{"formula": "InB₄Sb₅", "sg": "No. 8", "case": "Ge substitutional on B (site 2 of 2), sublattice concentration 1/12", "xc": "PBEsol", "D(E) averaged from about 0.4 eV below to about 0.4 eV above EF [states/eV per atom]": 0.183}
{"formula": "Zr₂Hf₃C₄N", "sg": "No. 166", "case": "S substitutional on N, sublattice concentration 1/4", "xc": "MGGAC", "D(E) averaged from about 0.4 eV below to about 0.4 eV above EF [states/eV per atom]": 0.181}
{"formula": "Al₄CuAg₂Ir", "sg": "No. 156", "case": "neutral Ir-on-Al antisite defect (next to 3 Ir), simulation box of 32 atoms", "xc": "HSE06", "D(E) averaged from about 0.4 eV below to about 0.4 eV above EF [states/eV per atom]": 0.241}
{"formula": "AlNbCN", "sg": "P3m1", "case": "neutral Al-on-C antisite, 36-atom cell", "xc": "PBEsol", "D(E) averaged from about 0.4 eV below to about 0.4 eV above EF [states/eV per atom]": 0.411}
{"formula": "Al₂InZr", "sg": "No. 119", "case": "neutral vacant Zr site, simulation box of 36 atoms", "xc": "v2-sregTM", "D(E) averaged from about 0.4 eV below to about 0.4 eV above EF [states/eV per atom]": 0.388}
{"formula": "Mn2FePd3Ni6", "sg": "Amm2", "case": "neutral Ni vacancy (next to 2 Fe, 2 Mn, 4 Ni and 4 Pd), 24-atom cell", "xc": "r2SCAN", "D(E) averaged from about 0.4 eV below to about 0.4 eV above EF [states/eV per atom]": 0.587, "spin polarisation of the electronic states near the Fermi level [%]": -49.33, "total magnetic moment per cell [μB]": 31.22, "largest local magnetic moment (spin contribution) [μB]": 3.939}
{"formula": "Ta₂SrNaO₆", "sg": "No. 65", "case": "neutral interstitial H, simulation box of 30 atoms", "xc": "PBEsol", "D(E) averaged from about 0.4 eV below to about 0.4 eV above EF [states/eV per atom]": 0.156}
{"formula": "Hf₈C₅N₃", "sg": "No. 166", "case": "neutral vacant Hf site (next to 4 C and 2 N), simulation box of 32 atoms", "xc": "HSE06", "D(E) averaged from about 0.4 eV below to about 0.4 eV above EF [states/eV per atom]": 0.105}
{"formula": "Mo₃W₂Nb₄", "sg": "No. 164", "xc": "BLYP", "remark": "doubtful: the average over energy may be far from the value at the Fermi level itself, and can even change the other way", "D(E) averaged from about 0.4 eV below to about 0.4 eV above EF [states/eV per atom]": 0.572}
{"formula": "ZnAu₄Sr₂Si₃", "sg": "No. 21", "case": "Al substitutional on Si (5-fold site), sublattice concentration 1/9", "xc": "HSE06", "D(E) averaged from about 0.4 eV below to about 0.4 eV above EF [states/eV per atom]": 0.327}
{"formula": "PtCu3", "sg": "Pm-3m", "xc": "WC", "D(E) averaged from about 0.4 eV below to about 0.4 eV above EF [states/eV per atom]": 0.515}
{"formula": "GaZn₃Y₂La₂", "sg": "No. 160", "xc": "rVV10", "D(E) averaged from about 0.4 eV below to about 0.4 eV above EF [states/eV per atom]": 0.935}
{"formula": "Pd₅Ti₃", "sg": "No. 123", "case": "As substitutional on Ti (next to 10 Pd and 4 Ti), 8.33% As substitution", "xc": "optPBE-vdW", "D(E) averaged from about 0.4 eV below to about 0.4 eV above EF [states/eV per atom]": 0.885}
{"formula": "Ag9ZnIn2", "sg": "P4/mmm", "case": "Au substituting for In, 1 in 4", "xc": "PBEsol", "D(E) averaged from about 0.4 eV below to about 0.4 eV above EF [states/eV per atom]": 0.286}
{"formula": "Sn₂Al₃RhLa₃", "sg": "No. 157", "case": "Ge substitutional on Sn, sublattice concentration 1/6", "xc": "SOGGA", "D(E) averaged from about 0.4 eV below to about 0.4 eV above EF [states/eV per atom]": 0.486}
{"formula": "Ir₃Y₂Si₅", "sg": "No. 15", "xc": "HSE06", "D(E) averaged from about 0.4 eV below to about 0.4 eV above EF [states/eV per atom]": 0.286}
{"formula": "BiLa₄As₂Se", "sg": "No. 10", "xc": "vdW-DF-cx", "D(E) averaged from about 0.4 eV below to about 0.4 eV above EF [states/eV per atom]": 0.327}
{"formula": "Mo₇CuN₈", "sg": "No. 156", "case": "two solute atoms far from each other", "xc": "vdW-DF3-opt1", "D(E) averaged from about 0.4 eV below to about 0.4 eV above EF [states/eV per atom]": 0.449}
{"formula": "InPd₃", "sg": "No. 221", "case": "As substitutional on In, sublattice concentration 1/8", "xc": "r2SCAN", "D(E) averaged from about 0.4 eV below to about 0.4 eV above EF [states/eV per atom]": 0.699}
{"formula": "Bi₂RuO₆", "sg": "No. 12", "case": "Te substitutional on Bi (8-fold site), sublattice concentration 1/8", "xc": "PBEsol", "D(E) averaged from about 0.4 eV below to about 0.4 eV above EF [states/eV per atom]": 0.345}
{"formula": "YZnIn2", "sg": "P4/mmm", "case": "neutral Zn-on-In antisite, 32-atom cell", "xc": "HSE12", "D(E) averaged from about 0.4 eV below to about 0.4 eV above EF [states/eV per atom]": 0.298}
{"formula": "Ag5Al6", "sg": "C2/m", "case": "Cd substituting for Al (next to 2 Ag and 10 Al), 1 in 18", "xc": "SG4", "D(E) averaged from about 0.4 eV below to about 0.4 eV above EF [states/eV per atom]": 0.310}
{"formula": "Mo₄TaS₁₀", "sg": "No. 8", "xc": "rVV10", "D(E) averaged from about 0.4 eV below to about 0.4 eV above EF [states/eV per atom]": 0.254}
{"formula": "MoHfSi₄", "sg": "No. 123", "case": "neutral vacant Mo site, simulation box of 24 atoms", "xc": "LDA", "D(E) averaged from about 0.4 eV below to about 0.4 eV above EF [states/eV per atom]": 0.400}